{"formula": "AsOF", "sg": "P-1", "case": "at 4 GPa", "xc": "DD-RSH-CAM", "computed min. direct gap [eV]": 6.473}
{"formula": "Ga₂InBAs₃P", "sg": "Cm", "xc": "DFT (LDA)", "remark": "doubtful: it includes the strain energy of another functional's geometry", "energy of mixing ΔE_mix (reference states: InGa₂BAs₄ and InGa₂BP₄, both in space group Cm) [meV per atom]": 9.450}